{"compound": "intermetallic ZnGa", "space_group": "I4₁md", "method": "r²SCAN, from the optical spectrum", "Drude plasma frequency [eV]": 8.63}
{"compound": "magnesium zinc antimonide Mg₅ZnSb₄", "space_group": "P3m1", "system": "temperature: 300, bands: hse06, carriers: electrons, doping: 19", "method": "AMSET without the carriers' screening of phonons (r²SCAN's bands fitted to HSE06's, with spin-orbit coupling)", "AMSET-predicted Seebeck coefficient α at room temperature for 10¹⁹ cm⁻³ electron doping [uV/K]": -231, "n-type PF_max at room temperature calculated with AMSET [μW/(cm K²)]": 17.1, "n-type PF_max at room temperature (AMSET, best axis) [μW/(cm K²)]": 18.9, "n-type power factor anisotropy at room temperature (AMSET, best-axis peak over worst-axis value at the same doping)": 1.4, "zT_max (n-type, 300 K, assumed κ_lat)": 0.39}
{"compound": "KNaCl2", "space_group": "R-3m", "method": "HSE06", "computed minimum direct band gap [eV]": 6.54}
{"compound": "ZrGeTe", "space_group": "P4/nmm", "method": "r²SCAN, with independent particles", "extinction coefficient k of the film at 365 nm": 2.12, "Re(ñ) of the film at 365 nm": 3.31}
{"compound": "ScTi4Ni4CuGe5", "space_group": "I-4", "method": "HSE06", "computed minimum direct band gap [eV]": 0.97, "D_calc [g/cm3]": 6.55, "formation energy with respect to competing phases [meV/atom]": 62}
{"compound": "HfCl2", "space_group": "P63/mmc", "system": "temperature: 300", "method": "Boltzmann equation in r²SCAN+D4", "r²SCAN+rVV10 κ_l,avg at room temperature [W m-1 K-1]": 45.3, "κ_lat along the lowest-conductivity axis (T = 300 K, BTE, r²SCAN) [W m-1 K-1]": 0.91, "max/min LTC anisotropy at room temperature (DFT-r2SCAN + BTE)": 73.80, "average phonon broadening relative to mode frequency at room temperature from the BTE with the r2SCAN functional [%]": 0.36, "coherence fraction κ_C/(κ_P + κ_C) at room temperature from r2SCAN BTE calculations [%]": 0.11}
{"compound": "tantalum vanadium nitride TaVN₃", "space_group": "Pnma", "method": "r²SCAN", "largest local moment [Bohr magnetons]": 0.52, "saturation magnetic polarisation J_s [T]": 0.00, "absolute value of the spin polarization at E_F [%]": 0.00, "ferromagnetic stabilization energy relative to the lowest competing magnetic order [meV per magnetic atom]": -10}
{"compound": "Be₂B₂O₅", "space_group": "Imm2", "method": "r²SCAN", "net magnetization [Bohr magnetons per atom]": 0.00}
{"compound": "Sn₅P₁₂S₅", "space_group": "P2₁", "system": "(001) surface", "method": "r²SCAN+rVV10", "γ_surf [J/m^2]": 0.21}
{"compound": "SnSiO₄", "space_group": "Cmcm", "method": "HSE06", "computed bandgap [eV]": 3.69}
{"compound": "Na₄Tl₄Al₆Si₆O₂₄BrF", "space_group": "P23", "system": "(110) surface", "method": "r²SCAN", "remark": "perhaps lowered by a distortion", "γ_surf [J/m^2]": 1.06}
{"compound": "cadmium tin iodide CdSn₂I₆", "space_group": "C2/m", "method": "HSE06", "computed minimum direct band gap [eV]": 2.71}